Relaxed structures from a DFT study of Ti substituting for Al at the Σ7 (321)[-111] symmetric tilt grain boundary in CsCl-type RuAl

They can include metastable forms and reference structures, such as a clean host or a free molecule. Learned potentials proposed many of the starting structures, and made any amorphous part.

A periodic cell (Al89Ru90Ti), relaxed in r2SCAN with the first 24 atoms held:
180
Lattice="8.6113 -6.4441 0 6.889 6.4441 0 0 0 24.3946" pbc="T T T"
Ru 3.424 -1.049 1.202
Ru 8.591 -1.049 1.202
Ru 13.757 -1.049 1.202
Al 6.037 -1.088 1.291
Al 11.203 -1.088 1.291
Al 7.759 5.356 1.291
Al 5.936 -0.895 22.916
Al 11.103 -0.895 22.916
Al 7.659 5.549 22.916
Ru 3.324 -0.909 22.984
Ru 8.491 -0.909 22.984
Ru 13.658 -0.909 22.984
Al 4.276 -3.051 24.081
Al 9.443 -3.051 24.081
Al 5.999 3.393 24.081
Ru 6.864 -3.088 24.207
Ru 12.03 -3.088 24.207
Ru 8.586 3.356 24.207
Al 7.646 -5.486 24.324
Al 4.201 0.958 24.324
Al 9.368 0.958 24.324
Ru 1.652 1.001 24.379
Ru 6.818 1.001 24.379
Ru 11.985 1.001 24.379
Ru 8.752 -5.116 2.073
Ru 5.308 1.327 2.073
Ru 10.475 1.328 2.073
Al 2.757 1.323 2.18
Al 7.924 1.322 2.181
Al 13.091 1.323 2.182
Ru 5.083 -2.866 2.712
Ru 10.25 -2.866 2.711
Ru 6.806 3.578 2.709
Al 7.672 -2.835 2.765
Al 4.227 3.609 2.763
Al 9.395 3.609 2.764
Ru 1.726 -0.525 3.618
Al 4.321 -0.525 3.633
Ru 6.893 -0.526 3.621
Al 9.488 -0.524 3.634
Ru 12.059 -0.525 3.62
Al 14.655 -0.523 3.632
Al 9.532 -4.65 4.486
Ru 6.941 -4.639 4.463
Ru 3.497 1.805 4.46
Al 6.088 1.792 4.486
Ru 8.664 1.805 4.462
Al 11.255 1.793 4.488
Ru 3.432 -2.358 5.178
Al 5.999 -2.365 5.163
Ru 8.599 -2.356 5.178
Al 11.166 -2.363 5.162
Ru 5.154 4.088 5.175
Al 7.72 4.081 5.155
Al 2.596 -0.049 6.007
Ru 5.182 -0.049 6.011
Al 7.765 -0.047 6.014
Ru 10.348 -0.048 6.013
Al 12.931 -0.047 6.013
Ru 6.904 6.399 6.012
Al 7.804 -4.177 6.866
Ru 10.373 -4.182 6.852
Al 4.359 2.269 6.857
Ru 6.929 2.264 6.851
Al 9.527 2.264 6.866
Ru 12.095 2.262 6.854
Al 6.009 4.568 7.547
Al 4.288 -1.883 7.554
Ru 6.88 -1.894 7.573
Al 9.455 -1.882 7.555
Ru 12.044 -1.895 7.571
Ru 8.596 4.545 7.561
Al 0.865 0.412 8.399
Ru 3.458 0.426 8.393
Al 6.032 0.411 8.395
Ru 8.624 0.426 8.408
Al 11.198 0.41 8.397
Ru 13.794 0.427 8.407
Al 11.299 -3.684 9.25
Al 6.141 -3.685 9.253
Ru 8.712 -3.682 9.296
Al 7.858 2.748 9.256
Ru 5.269 2.771 9.273
Ru 10.435 2.758 9.296
Al 2.459 -1.433 9.863
Al 7.633 -1.426 9.897
Al 12.8 -1.423 9.891
Ru 5.076 -1.447 9.978
Ru 10.244 -1.442 9.974
Ru 6.801 4.99 9.972
Al 7.798 -5.466 10.724
Al 4.345 1.001 10.684
Al 9.503 0.984 10.727
Ru 1.798 0.984 10.802
Ru 6.931 0.988 10.803
Ru 12.119 0.999 10.793
Ru 6.889 -3.335 12.085
Al 9.472 -3.344 12.059
Ru 3.485 -0.94 12.069
Al 6.1 -0.932 12.127
Ru 8.65 -0.937 12.126
Al 11.263 -0.904 12.113
Ru 13.816 -0.94 12.123
Ru 3.444 3.135 12.105
Al 6.03 3.093 12.076
Ru 8.601 3.103 12.122
Al 11.198 3.094 12.106
Al 7.821 5.511 12.111
Ru 1.763 1.03 13.413
Ru 6.974 1.02 13.429
Ru 12.12 1.027 13.418
Al 7.776 -5.417 13.503
Ti 4.356 1 13.493
Al 9.533 1.025 13.504
Al 2.483 -1.351 14.321
Ru 5.093 -1.421 14.28
Ru 10.238 -1.379 14.262
Al 12.79 -1.356 14.349
Ru 6.79 5.053 14.258
Al 7.639 -1.371 14.358
Ru 8.7 -3.621 14.926
Ru 5.249 2.834 14.937
Ru 10.42 2.836 14.921
Al 6.13 -3.65 14.988
Al 11.276 -3.614 14.966
Al 7.851 2.82 14.972
Al 0.851 0.489 15.824
Ru 3.453 0.517 15.819
Al 6.032 0.488 15.827
Ru 8.615 0.504 15.825
Al 11.188 0.498 15.827
Ru 13.783 0.499 15.826
Ru 8.584 4.643 16.639
Al 4.264 -1.798 16.684
Ru 6.856 -1.812 16.657
Al 9.433 -1.798 16.676
Ru 12.023 -1.807 16.654
Al 5.995 4.652 16.682
Al 7.776 -4.085 17.37
Ru 10.343 -4.094 17.372
Al 4.328 2.368 17.381
Ru 6.895 2.352 17.372
Al 9.495 2.366 17.366
Ru 12.064 2.355 17.38
Ru 8.598 -6.384 18.214
Al 2.564 0.053 18.222
Ru 5.148 0.06 18.207
Al 7.735 0.057 18.214
Ru 10.318 0.059 18.213
Al 12.903 0.059 18.212
Al 11.14 -2.252 19.046
Ru 8.57 -2.244 19.049
Al 7.698 4.195 19.04
Ru 3.402 -2.244 19.05
Al 5.972 -2.247 19.05
Ru 5.126 4.203 19.05
Ru 6.884 -4.523 19.774
Al 9.474 -4.533 19.764
Ru 3.44 1.92 19.775
Al 6.029 1.909 19.762
Ru 8.608 1.919 19.772
Al 11.196 1.91 19.765
Ru 1.686 -0.393 20.597
Al 4.279 -0.375 20.595
Ru 6.853 -0.392 20.595
Al 9.446 -0.376 20.598
Ru 12.021 -0.394 20.593
Al 14.612 -0.374 20.597
Ru 5.064 -2.702 21.474
Al 7.634 -2.712 21.451
Ru 10.233 -2.702 21.474
Al 4.189 3.731 21.451
Ru 6.787 3.743 21.47
Al 9.355 3.731 21.451
Al 2.632 1.483 22.097
Al 7.798 1.484 22.095
Al 12.965 1.482 22.095
Ru 8.641 -4.949 22.177
Ru 5.197 1.494 22.177
Ru 10.364 1.494 22.177

A periodic cell (Al89Ru90Ti), relaxed in r2SCAN with the first 24 atoms held:
180
Lattice="8.6113 -6.4441 0 6.889 6.4441 0 0 0 24.3946" pbc="T T T"
Ru 3.424 -1.049 1.202
Ru 8.591 -1.049 1.202
Ru 13.757 -1.049 1.202
Al 6.037 -1.088 1.291
Al 11.203 -1.088 1.291
Al 7.759 5.356 1.291
Al 5.936 -0.895 22.916
Al 11.103 -0.895 22.916
Al 7.659 5.549 22.916
Ru 3.324 -0.909 22.984
Ru 8.491 -0.909 22.984
Ru 13.658 -0.909 22.984
Al 4.276 -3.051 24.081
Al 9.443 -3.051 24.081
Al 5.999 3.393 24.081
Ru 6.864 -3.088 24.207
Ru 12.03 -3.088 24.207
Ru 8.586 3.356 24.207
Al 7.646 -5.486 24.324
Al 4.201 0.958 24.324
Al 9.368 0.958 24.324
Ru 1.652 1.001 24.379
Ru 6.818 1.001 24.379
Ru 11.985 1.001 24.379
Ru 8.757 -5.136 2.076
Ru 5.312 1.309 2.075
Ru 10.479 1.311 2.074
Al 2.761 1.305 2.182
Al 7.928 1.304 2.184
Al 13.096 1.306 2.182
Ru 5.098 -2.884 2.704
Ru 10.263 -2.885 2.701
Ru 6.82 3.56 2.704
Al 7.685 -2.851 2.759
Al 4.242 3.593 2.76
Al 9.408 3.593 2.758
Al 4.333 -0.55 3.632
Al 14.667 -0.551 3.635
Ru 1.738 -0.548 3.621
Ru 6.905 -0.549 3.621
Al 9.501 -0.547 3.632
Ru 12.072 -0.548 3.618
Ru 6.959 -4.666 4.457
Al 9.548 -4.679 4.487
Ru 3.513 1.777 4.455
Al 6.104 1.766 4.485
Ru 8.681 1.777 4.459
Al 11.272 1.764 4.488
Al 11.184 -2.396 5.146
Ru 3.453 -2.387 5.175
Al 6.021 -2.396 5.161
Ru 8.623 -2.382 5.174
Al 7.743 4.05 5.158
Ru 5.176 4.058 5.181
Al 2.617 -0.081 6.01
Ru 5.202 -0.087 6.008
Al 7.785 -0.085 6.012
Ru 10.372 -0.088 6.017
Al 12.95 -0.083 5.995
Ru 6.923 6.36 6.016
Al 7.835 -4.202 6.84
Al 4.379 2.22 6.84
Ru 6.949 2.223 6.848
Ru 10.399 -4.214 6.852
Al 9.546 2.226 6.855
Ru 12.12 2.221 6.854
Al 4.319 -1.926 7.562
Ru 6.907 -1.943 7.573
Al 9.476 -1.927 7.563
Ru 12.073 -1.94 7.57
Al 6.051 4.517 7.564
Ru 8.634 4.506 7.569
Al 6.067 0.345 8.388
Al 0.902 0.366 8.394
Ru 3.492 0.382 8.396
Ru 8.655 0.377 8.399
Al 11.223 0.371 8.402
Ru 13.819 0.391 8.378
Al 7.878 2.705 9.244
Al 6.15 -3.731 9.258
Ru 8.717 -3.748 9.283
Al 11.305 -3.748 9.261
Ru 5.27 2.674 9.251
Ru 10.444 2.699 9.275
Al 2.557 -1.48 9.895
Al 7.693 -1.485 9.902
Ti 12.927 -1.472 9.896
Ru 5.138 -1.498 9.978
Ru 10.307 -1.496 9.975
Ru 6.908 4.944 9.969
Al 7.824 -5.554 10.717
Al 4.379 0.899 10.723
Al 9.546 0.913 10.72
Ru 1.821 0.919 10.796
Ru 6.989 0.93 10.781
Ru 12.156 0.942 10.801
Al 6.039 3.094 11.849
Al 9.491 -3.371 11.916
Al 11.212 3.078 11.93
Ru 6.903 -3.337 12.037
Ru 3.454 3.092 12.039
Ru 8.621 3.1 12.021
Al 6.1 -0.934 12.128
Al 11.258 -0.943 12.139
Al 7.818 5.499 12.139
Ru 3.482 -0.979 12.18
Ru 8.651 -0.972 12.167
Ru 13.817 -0.966 12.205
Ru 1.744 1.048 13.408
Ru 6.91 1.069 13.396
Ru 12.077 1.055 13.411
Al 7.753 -5.348 13.494
Al 4.306 1.074 13.497
Al 9.469 1.072 13.496
Ru 5.024 -1.323 14.277
Ru 10.184 -1.33 14.287
Ru 6.74 5.119 14.29
Al 2.403 -1.31 14.384
Al 7.571 -1.304 14.372
Al 12.722 -1.313 14.393
Ru 8.682 -3.558 14.914
Ru 5.236 2.884 14.91
Ru 10.399 2.881 14.908
Al 6.096 -3.593 14.965
Al 11.263 -3.6 14.969
Al 7.82 2.848 14.968
Ru 3.427 0.545 15.825
Al 6 0.547 15.829
Ru 8.59 0.547 15.822
Al 11.163 0.545 15.834
Ru 13.762 0.544 15.822
Al 0.833 0.55 15.836
Al 4.231 -1.766 16.686
Ru 6.821 -1.775 16.658
Al 9.395 -1.763 16.694
Ru 11.984 -1.778 16.671
Al 5.949 4.679 16.697
Ru 8.542 4.669 16.664
Ru 10.323 -4.056 17.382
Al 7.756 -4.049 17.362
Al 4.313 2.394 17.363
Ru 6.878 2.387 17.38
Al 9.479 2.394 17.361
Ru 12.045 2.386 17.378
Ru 8.575 -6.356 18.216
Al 2.549 0.086 18.213
Ru 5.131 0.086 18.212
Al 7.715 0.086 18.212
Ru 10.297 0.087 18.215
Al 12.883 0.087 18.213
Ru 3.38 -2.222 19.05
Al 5.951 -2.224 19.052
Ru 8.546 -2.222 19.054
Al 11.116 -2.224 19.059
Ru 5.102 4.222 19.056
Al 7.673 4.22 19.055
Ru 6.87 -4.502 19.773
Al 9.459 -4.514 19.767
Ru 3.426 1.942 19.773
Al 6.015 1.928 19.766
Ru 8.592 1.942 19.773
Al 11.181 1.93 19.765
Ru 1.675 -0.375 20.597
Al 4.266 -0.357 20.596
Ru 6.841 -0.375 20.596
Al 9.433 -0.357 20.597
Ru 12.008 -0.374 20.597
Al 14.6 -0.357 20.598
Ru 5.051 -2.689 21.471
Al 7.621 -2.703 21.454
Ru 10.219 -2.69 21.473
Al 4.177 3.741 21.455
Al 9.344 3.742 21.452
Ru 6.774 3.754 21.472
Al 2.626 1.493 22.097
Al 7.792 1.493 22.097
Al 12.959 1.494 22.098
Ru 8.635 -4.941 22.179
Ru 5.191 1.503 22.179
Ru 10.357 1.504 22.178

A periodic cell (Al89Ru90Ti), relaxed in r2SCAN with the first 24 atoms held:
180
Lattice="8.6113 -6.4441 0 6.889 6.4441 0 0 0 24.3946" pbc="T T T"
Ru 3.424 -1.049 1.202
Ru 8.591 -1.049 1.202
Ru 13.757 -1.049 1.202
Al 6.037 -1.088 1.291
Al 11.203 -1.088 1.291
Al 7.759 5.356 1.291
Al 5.936 -0.895 22.916
Al 11.103 -0.895 22.916
Al 7.659 5.549 22.916
Ru 3.324 -0.909 22.984
Ru 8.491 -0.909 22.984
Ru 13.658 -0.909 22.984
Al 4.276 -3.051 24.081
Al 9.443 -3.051 24.081
Al 5.999 3.393 24.081
Ru 6.864 -3.088 24.207
Ru 12.03 -3.088 24.207
Ru 8.586 3.356 24.207
Al 7.646 -5.486 24.324
Al 4.201 0.958 24.324
Al 9.368 0.958 24.324
Ru 1.652 1.001 24.379
Ru 6.818 1.001 24.379
Ru 11.985 1.001 24.379
Ru 8.754 -5.13 2.074
Ru 5.309 1.314 2.075
Ru 10.476 1.315 2.074
Al 2.759 1.31 2.182
Al 7.926 1.311 2.183
Al 13.092 1.31 2.183
Ru 5.092 -2.878 2.706
Ru 10.258 -2.879 2.705
Ru 6.814 3.565 2.706
Al 7.678 -2.848 2.755
Al 4.235 3.597 2.76
Al 9.402 3.597 2.76
Ru 1.732 -0.543 3.62
Al 4.326 -0.543 3.632
Ru 6.899 -0.541 3.62
Al 9.494 -0.542 3.63
Ru 12.066 -0.541 3.621
Al 14.661 -0.541 3.632
Ru 6.951 -4.656 4.461
Al 9.541 -4.672 4.483
Ru 3.506 1.786 4.458
Al 6.097 1.775 4.486
Ru 8.673 1.787 4.461
Al 11.264 1.775 4.483
Ru 3.442 -2.378 5.177
Al 6.009 -2.383 5.16
Ru 8.607 -2.38 5.17
Al 11.176 -2.385 5.158
Ru 5.165 4.067 5.175
Al 7.731 4.06 5.162
Al 2.605 -0.073 6.007
Ru 5.19 -0.073 6.009
Al 7.774 -0.072 6.009
Ru 10.358 -0.071 6.006
Al 12.942 -0.07 6.012
Ru 6.913 6.373 6.012
Ru 10.383 -4.208 6.846
Ru 12.107 2.238 6.848
Al 7.815 -4.205 6.863
Al 4.369 2.239 6.854
Ru 6.94 2.236 6.851
Al 9.537 2.24 6.861
Al 9.466 -1.915 7.537
Al 4.305 -1.915 7.557
Ru 6.896 -1.924 7.569
Ru 12.064 -1.923 7.565
Al 6.029 4.533 7.558
Ru 8.618 4.52 7.572
Al 0.881 0.381 8.395
Ru 3.474 0.389 8.39
Al 6.049 0.372 8.39
Ru 8.644 0.394 8.4
Al 11.218 0.385 8.382
Ru 13.806 0.396 8.406
Al 6.151 -3.721 9.246
Al 11.321 -3.73 9.233
Ru 8.721 -3.719 9.295
Ru 5.272 2.71 9.276
Al 7.869 2.729 9.252
Ru 10.439 2.713 9.292
Al 2.512 -1.464 9.898
Al 7.675 -1.465 9.893
Ru 10.293 -1.485 9.932
Al 12.86 -1.478 9.887
Ru 5.12 -1.494 9.965
Ru 6.842 4.963 9.972
Al 7.813 -5.518 10.72
Al 4.369 0.907 10.698
Al 9.517 0.934 10.723
Ru 12.13 0.938 10.796
Ru 1.808 0.961 10.787
Ru 6.967 0.954 10.787
Ru 6.883 -3.347 12.046
Al 9.469 -3.348 11.993
Ru 3.454 3.092 12.012
Al 6.047 3.1 11.952
Ru 8.61 3.125 12.048
Al 11.204 3.091 11.982
Al 6.056 -0.93 12.122
Ru 8.576 -0.943 12.143
Ti 11.185 -0.945 12.137
Al 7.804 5.524 12.123
Ru 3.462 -0.952 12.155
Ru 13.793 -0.957 12.158
Ru 12.099 1.04 13.412
Ru 1.773 1.053 13.403
Ru 6.921 1.056 13.403
Al 7.778 -5.386 13.491
Al 4.327 1.05 13.502
Al 9.48 1.048 13.477
Ru 5.045 -1.353 14.282
Ru 10.228 -1.345 14.332
Ru 6.764 5.094 14.276
Al 2.429 -1.328 14.365
Al 7.599 -1.319 14.362
Al 12.786 -1.331 14.394
Ru 8.697 -3.567 14.893
Ru 5.252 2.856 14.923
Ru 10.414 2.855 14.896
Al 6.116 -3.6 14.977
Al 11.285 -3.617 14.981
Al 7.837 2.838 14.963
Al 0.846 0.533 15.823
Ru 3.439 0.528 15.824
Al 6.013 0.524 15.83
Ru 8.609 0.534 15.816
Al 11.184 0.538 15.845
Ru 13.776 0.539 15.817
Al 4.247 -1.781 16.682
Ru 6.84 -1.782 16.657
Al 9.407 -1.779 16.71
Ru 12.005 -1.787 16.669
Al 5.971 4.67 16.688
Ru 8.56 4.658 16.656
Al 7.767 -4.057 17.36
Ru 10.332 -4.069 17.381
Al 4.321 2.381 17.368
Ru 6.888 2.376 17.376
Al 9.489 2.383 17.359
Ru 12.056 2.379 17.381
Ru 8.586 -6.365 18.21
Al 2.558 0.076 18.212
Ru 5.14 0.075 18.213
Al 7.726 0.078 18.211
Ru 10.307 0.079 18.218
Al 12.894 0.08 18.21
Ru 3.39 -2.23 19.049
Al 7.683 4.213 19.05
Al 5.961 -2.231 19.05
Ru 8.554 -2.231 19.06
Al 11.127 -2.233 19.057
Ru 5.113 4.215 19.053
Ru 6.877 -4.508 19.772
Al 9.466 -4.523 19.766
Ru 3.432 1.934 19.774
Al 6.021 1.922 19.763
Ru 8.599 1.936 19.771
Al 11.188 1.924 19.767
Ru 1.68 -0.381 20.596
Al 4.271 -0.364 20.596
Ru 6.847 -0.38 20.596
Al 9.438 -0.362 20.599
Ru 12.014 -0.38 20.596
Al 14.606 -0.362 20.595
Ru 5.057 -2.693 21.472
Al 7.625 -2.707 21.458
Ru 10.224 -2.694 21.473
Al 4.182 3.738 21.453
Al 9.35 3.739 21.451
Ru 6.78 3.751 21.472
Al 2.628 1.489 22.097
Al 7.795 1.49 22.096
Al 12.961 1.49 22.096
Ru 8.637 -4.945 22.178
Ru 5.193 1.5 22.177
Ru 10.359 1.5 22.178

A slab (Al89Ru90Ti, net moment 7.9 μB), relaxed in r2SCAN with the first 24 atoms held:
180
Lattice="8.6113 -6.4441 0 6.889 6.4441 0 0 0 36.19" pbc="T T F"
Al 6.046 -1.102 15.931
Al 11.212 -1.102 15.931
Al 7.768 5.342 15.931
Ru 3.434 -1.059 16.024
Ru 8.601 -1.059 16.024
Ru 13.768 -1.059 16.024
Ru 1.659 0.991 17.229
Ru 6.826 0.991 17.229
Ru 11.992 0.991 17.229
Al 7.652 -5.491 17.29
Al 4.207 0.953 17.29
Al 9.374 0.953 17.29
Ru 6.867 -3.093 17.421
Ru 12.033 -3.093 17.421
Ru 8.589 3.351 17.421
Al 4.282 -3.061 17.555
Al 9.449 -3.061 17.555
Al 6.005 3.383 17.555
Ru 3.332 -0.911 18.633
Ru 8.499 -0.911 18.633
Ru 13.665 -0.911 18.633
Al 5.945 -0.894 18.704
Al 11.111 -0.894 18.704
Al 7.667 5.55 18.704
Al 7.632 -5.663 6.506
Al 4.187 0.781 6.506
Al 9.354 0.781 6.506
Ru 1.625 0.767 6.577
Ru 6.792 0.767 6.577
Ru 11.958 0.767 6.577
Ru 5.245 -1.435 7.225
Ru 10.412 -1.435 7.224
Ru 6.968 5.009 7.225
Al 2.676 -1.514 7.281
Al 7.843 -1.514 7.281
Al 13.01 -1.514 7.281
Ru 8.778 -3.81 7.876
Ru 5.334 2.634 7.876
Ru 10.501 2.634 7.875
Al 6.173 -3.741 7.993
Al 11.34 -3.742 7.993
Al 7.895 2.703 7.993
Ru 3.468 0.365 8.843
Ru 8.635 0.365 8.843
Ru 13.802 0.365 8.843
Al 0.883 0.329 8.905
Al 6.05 0.329 8.905
Al 11.217 0.329 8.905
Ru 6.952 -1.952 9.628
Ru 12.118 -1.952 9.628
Al 4.36 -1.943 9.614
Al 9.526 -1.943 9.614
Al 6.082 4.501 9.614
Ru 8.674 4.492 9.628
Al 7.852 -4.228 10.344
Al 4.407 2.216 10.344
Al 9.574 2.216 10.344
Ru 10.421 -4.228 10.375
Ru 6.976 2.216 10.375
Ru 12.143 2.216 10.375
Al 2.618 -0.106 11.22
Ru 5.199 -0.101 11.215
Al 7.785 -0.106 11.22
Ru 10.366 -0.101 11.215
Al 12.952 -0.106 11.22
Ru 6.921 6.343 11.215
Ru 3.467 -2.402 12.016
Al 6.038 -2.399 12.049
Ru 8.634 -2.402 12.016
Al 11.204 -2.399 12.049
Ru 5.189 4.043 12.016
Al 7.76 4.045 12.049
Al 9.552 -4.683 12.733
Al 6.108 1.761 12.733
Al 11.275 1.761 12.733
Ru 6.961 -4.679 12.75
Ru 3.517 1.765 12.75
Ru 8.684 1.765 12.75
Ru 1.738 -0.558 13.602
Al 4.332 -0.571 13.589
Ru 6.904 -0.558 13.602
Al 9.499 -0.571 13.588
Ru 12.071 -0.558 13.602
Al 14.666 -0.571 13.589
Al 7.702 -2.862 14.444
Al 4.257 3.582 14.444
Al 9.424 3.582 14.444
Ru 5.109 -2.897 14.514
Ru 10.276 -2.896 14.513
Ru 6.831 3.548 14.513
Al 2.777 1.297 15.031
Al 7.944 1.297 15.032
Al 13.111 1.297 15.032
Ru 8.77 -5.15 15.141
Ru 5.326 1.294 15.141
Ru 10.492 1.294 15.141
Ru 8.64 -4.949 19.434
Ru 5.195 1.496 19.433
Ru 10.362 1.496 19.433
Al 2.627 1.492 19.509
Al 7.794 1.492 19.509
Al 12.961 1.493 19.509
Ru 5.068 -2.689 20.148
Ru 10.234 -2.69 20.148
Ru 6.79 3.755 20.148
Al 7.637 -2.706 20.171
Al 4.193 3.738 20.171
Al 9.36 3.737 20.169
Ru 1.687 -0.378 21.029
Al 4.282 -0.357 21.028
Ru 6.855 -0.378 21.028
Al 9.45 -0.357 21.03
Ru 12.021 -0.379 21.027
Al 14.615 -0.359 21.03
Ru 6.865 -4.509 21.832
Al 9.451 -4.52 21.846
Ru 3.419 1.936 21.832
Al 6.006 1.925 21.843
Ru 8.586 1.934 21.833
Al 11.172 1.922 21.843
Ru 3.394 -2.215 22.572
Al 5.967 -2.223 22.574
Ru 8.563 -2.212 22.573
Al 11.133 -2.222 22.573
Ru 5.117 4.23 22.576
Al 7.69 4.221 22.575
Ru 8.578 -6.359 23.434
Al 2.555 0.085 23.417
Ru 5.135 0.086 23.43
Al 7.723 0.084 23.42
Ru 10.303 0.083 23.438
Al 12.886 0.081 23.41
Ru 10.31 -4.06 24.227
Al 7.735 -4.043 24.205
Al 4.284 2.393 24.207
Ru 6.862 2.381 24.222
Al 9.449 2.395 24.21
Ru 12.03 2.377 24.22
Al 4.251 -1.767 24.97
Ru 6.833 -1.767 24.972
Al 9.413 -1.771 24.979
Ru 11.996 -1.764 24.981
Al 5.971 4.676 24.975
Ru 8.557 4.681 24.975
Al 6.035 0.54 25.837
Ru 8.603 0.543 25.815
Al 0.865 0.554 25.84
Ru 3.438 0.551 25.81
Ru 13.767 0.553 25.799
Al 11.191 0.551 25.852
Al 6.004 -3.599 26.607
Ru 8.588 -3.615 26.604
Al 11.17 -3.609 26.626
Ru 5.156 2.822 26.594
Al 7.736 2.83 26.607
Ru 10.317 2.84 26.591
Al 2.549 -1.322 27.303
Ru 5.114 -1.291 27.349
Al 7.669 -1.324 27.295
Ru 6.877 5.139 27.337
Ru 10.251 -1.295 27.37
Ti 12.887 -1.323 27.381
Al 7.771 -5.441 28.201
Al 4.342 1.022 28.199
Al 9.508 1.049 28.197
Ru 1.775 0.961 28.312
Ru 6.949 0.986 28.326
Ru 12.091 1.021 28.319
Al 9.488 -3.2 28.944
Al 4.314 -3.139 28.934
Al 6.035 3.3 28.944
Ru 6.891 -3.1 28.992
Ru 12.039 -3.128 29.016
Ru 8.609 3.354 28.985
Ru 3.288 -0.888 29.647
Ru 8.461 -0.908 29.613
Al 5.847 -0.871 29.689
Al 11.05 -0.871 29.691
Ru 13.659 -0.874 29.695
Al 7.581 5.566 29.69
